First-principles data

vdW-DF-cx run on Ba4C4BrCl (space group C2) finished: excess enthalpy over a mechanical mixture of C2/c Ba2C2Br and C2/c Ba2C2Cl = 2.438 meV/atom